{"compound": "Rh-on-Rh(211) thermal ALD (Rh(hfac)(CO)2 → O3 → H2)", "system": "doses: 10 Pa for 2 s then 100 Pa for 10 s then 100 Pa for 10 s, with 5 s purges, hfac: hexafluoroacetylacetonate", "method": "a mean-field microkinetic model on r2SCAN+rVV10//rev-vdW-DF2 (worse than guessing on published processes)", "remark": "this model missed its lab check; every site acts as a step edge in the model; the precursor already loosens a ligand as it lands; the model has no sink for the precursor's carbon, so any that stays limits growth; saturation is unsure, as dense layers rebuild the surface; the slab's lower magnetic state isn't used; self-limited growth", "net Rh loading per cycle at T = 100 °C [atoms/nm²]": 0.49, "net Rh loading per cycle at T = 200 °C [atoms/nm²]": 4.5, "net Rh loading per cycle at T = 300 °C [atoms/nm²]": 4.2, "net Rh loading per cycle at T = 400 °C [atoms/nm²]": 3.4}